First-principles data

compound  system  method  remark  result
non-crystalline In–Ga–Zn oxide with [In]:[Ga]:[Zn] = 1:1:4  Zn atom (bonded to 4 O at 1.91 to 2.09 Å), pristine, quenched model 5  r²SCAN  such values missed their lab check; a learned potential made the glass  quadrupole coupling C_Q of ⁶⁷Zn 46.5 MHz; field-gradient asymmetry η 0.15
amorphous In-Zn oxide (In:Zn = 1:5)  Zn atom (bonded to 4 O; 2.49 Å from the defect) at interstitial H (charge -1; as a hydroxyl; nearest metals Zn at 2.5 Å, Zn at 2.5 Å, Zn at 2.5 Å, Zn at 2.6 Å and Zn at 3.1 Å)  LAK on r2SCAN geometries  such values missed their lab check; a learned potential made the glass; it may ionize in a larger cell; metals trap two of the electrons, and in HSE06 such forms are almost never as stable as charge +1  quadrupole coupling C_Q of ⁶⁷Zn -25.9 MHz
Ga-Zn-O in the amorphous phase (Ga:Zn at. ratio 1:5)  Zn atom (bonded to 4 O; 3.56 Å from the defect) at an O vacancy (charge +2; the missing O was bonded to 4 Zn; nearest metals Zn at 2.0 Å, Zn at 2.2 Å, Zn at 2.6 Å, Zn at 2.9 Å and Zn at 3.3 Å)  HSE06 on r2SCAN geometries  such values missed their lab check; a learned potential made the glass  quadrupole coupling C_Q of ⁶⁷Zn 22.8 MHz
amorphous In-Ga-Zn oxide (In:Ga:Zn = 2:1:3)  Zn atom (bonded to 4 O; 3.23 Å from the defect) at an O vacancy holding one H (charge -1; as H on metal; the missing O was bonded to 1 In and 2 Zn; nearest metals Zn at 1.2 Å, In at 1.8 Å, Zn at 2.0 Å, Zn at 3.2 Å and Zn at 3.3 Å)  r²SCAN  such values missed their lab check; a learned potential made the glass; it may ionize in a larger cell; metals trap two of the electrons, and in HSE06 such forms are almost never as stable as charge +1; the sign means little, as η is near 1  quadrupole coupling C_Q of ⁶⁷Zn 10.7 MHz; field-gradient asymmetry η 0.90
Ga-Zn-O in the amorphous phase (Ga:Zn at. ratio 1:2)  Zn atom (bonded to 4 O; 3.89 Å from the defect) at an O vacancy holding one H (charge +1; as H on metal; the missing O was bonded to 1 Ga and 2 Zn; nearest metals Ga at 1.7 Å, Zn at 1.9 Å, Zn at 3.3 Å, Zn at 3.3 Å and Ga at 3.3 Å)  HSE06 on r2SCAN geometries  such values missed their lab check; a learned potential made the glass  quadrupole coupling C_Q of ⁶⁷Zn 22.1 MHz
In-Zn-O in the amorphous phase (In:Zn at. ratio 1:2)  Zn atom (bonded to 4 O; 2.95 Å from the defect) at an O vacancy with one H 2.9 Å away (charge -1; as H on metal; the missing O was bonded to 4 Zn; the metals nearest to the vacant site are Zn at 1.5 Å, Zn at 1.6 Å, Zn at 1.8 Å, Zn at 2.3 Å and Zn at 3.2 Å)  r²SCAN  such values missed their lab check; a learned potential made the glass; it may ionize in a larger cell; metals trap two of the electrons, and in HSE06 such forms are almost never as stable as charge +1  quadrupole coupling C_Q of ⁶⁷Zn 13.7 MHz; field-gradient asymmetry η 0.74
amorphous Ga-Zn oxide (Ga:Zn = 1:1)  Zn atom (bonded to 4 O; 2.49 Å from the defect) (the lower in coupling of 2 such) at interstitial H (charge +1; as a hydroxyl; nearest metals Zn at 2.4 Å, Zn at 2.5 Å, Zn at 2.5 Å, Ga at 3.0 Å and Zn at 3.0 Å)  LAK on r2SCAN geometries  such values missed their lab check; a learned potential made the glass  quadrupole coupling C_Q of ⁶⁷Zn -18.4 MHz
Ga-Zn-O in the amorphous phase (Ga:Zn at. ratio 2:1)  Zn atom (bonded to 3 O and 1 H; to 4 O without the defect; 1.75 Å from the defect) at an O vacancy holding one H (charge -1; as H on metal; the missing O was bonded to 2 Ga and 1 Zn; nearest metals Ga at 1.6 Å, Zn at 1.8 Å, Ga at 3.1 Å, Zn at 3.4 Å and Ga at 3.5 Å)  HSE06 on r2SCAN geometries  such values missed their lab check; a learned potential made the glass; metals trap two of the electrons  quadrupole coupling C_Q of ⁶⁷Zn 13.2 MHz
amorphous In-Ga-Zn oxide (In:Ga:Zn = 1:1:2)  Zn atom (bonded to 4 O; 3.51 Å from the defect) at an O vacancy (charge 0; the missing O was bonded to 1 Ga and 3 Zn; nearest metals Ga at 1.4 Å, Zn at 1.7 Å, Zn at 1.7 Å, Zn at 2.3 Å and Zn at 3.3 Å)  r²SCAN  such values missed their lab check; a learned potential made the glass  quadrupole coupling C_Q of ⁶⁷Zn 19.4 MHz; field-gradient asymmetry η 0.76
amorphous In-Ga-Zn oxide (In:Ga:Zn = 1:3:6)  Zn atom (bonded to 4 O; 3.68 Å from the defect) at an O vacancy holding one H (charge -1; as H on metal; the missing O was bonded to 1 Ga and 3 Zn; nearest metals Zn at 1.5 Å, Ga at 1.7 Å, Zn at 2.0 Å, Zn at 2.3 Å and Ga at 3.5 Å)  r²SCAN  such values missed their lab check; a learned potential made the glass; metals trap two of the electrons, and in HSE06 such forms are almost never as stable as charge +1  quadrupole coupling C_Q of ⁶⁷Zn 28.0 MHz; field-gradient asymmetry η 0.89
In-Zn-O in the amorphous phase (In:Zn at. ratio 2:1)  Zn atom (bonded to 4 O; 3.66 Å from the defect) at an O vacancy holding two H (charge 0; as two H on metals; the missing O was bonded to 4 In; nearest metals In at 1.7 Å, In at 2.4 Å, In at 2.4 Å, In at 2.8 Å and Zn at 3.7 Å)  r²SCAN  such values missed their lab check; a learned potential made the glass; includes a lasting rearrangement of the glass  quadrupole coupling C_Q of ⁶⁷Zn 14.9 MHz; field-gradient asymmetry η 0.73
In-Zn-O in the amorphous phase (In:Zn at. ratio 1:3)  Zn atom (bonded to 4 O; 3.72 Å from the defect) at an O vacancy holding one H (charge -1; as H on metal; the missing O was bonded to 2 In and 1 Zn; nearest metals Zn at 1.9 Å, In at 2.1 Å, In at 2.2 Å, Zn at 2.6 Å and Zn at 2.9 Å)  LAK on r2SCAN geometries  such values missed their lab check; a learned potential made the glass; it may ionize in a larger cell; metals trap two of the electrons, and in HSE06 such forms are almost never as stable as charge +1  quadrupole coupling C_Q of ⁶⁷Zn 19.1 MHz
non-crystalline In–Ga–Zn oxide with [In]:[Ga]:[Zn] = 2:1:2  Zn atom (neighbours O at 1.93, 1.95 and 1.99 Å; H at 1.65 Å; nearest metal Zn at 2.73 Å; 1.65 Å from the defect) at an O vacancy holding one H (charge -1; as H on metal; the missing O was bonded to 2 In and 2 Zn; nearest metals In at 2.0 Å, Zn at 2.0 Å, In at 2.1 Å, Zn at 2.3 Å and Ga at 3.4 Å)  LAK on r2SCAN geometries  such values missed their lab check; a learned potential made the glass; it may ionize in a larger cell; metals trap two of the electrons, and in HSE06 such forms are almost never as stable as charge +1  quadrupole coupling C_Q of ⁶⁷Zn 14.1 MHz; field-gradient asymmetry η 0.71
amorphous In-Ga-Zn oxide (In:Ga:Zn = 1:4:1)  Zn atom (bonded to 4 O; 2.54 Å from the defect) at interstitial H (charge +1; as a hydroxyl; nearest metals Ga at 2.4 Å, Zn at 2.5 Å, In at 2.6 Å, In at 2.8 Å and Zn at 3.4 Å)  LAK on r2SCAN geometries  such values missed their lab check; a learned potential made the glass  quadrupole coupling C_Q of ⁶⁷Zn 25.6 MHz
In-Zn-O in the amorphous phase (In:Zn at. ratio 1:1)  Zn atom (bonded to 4 O; 3.28 Å from the defect) at an O vacancy holding one H (charge +1; as H on metal; the missing O was bonded to 1 In and 3 Zn; nearest metals In at 1.8 Å, Zn at 2.1 Å, Zn at 2.3 Å, Zn at 3.1 Å and Zn at 3.3 Å)  HSE06 on r2SCAN geometries  such values missed their lab check; a learned potential made the glass; includes a lasting rearrangement of the glass  quadrupole coupling C_Q of ⁶⁷Zn 17.8 MHz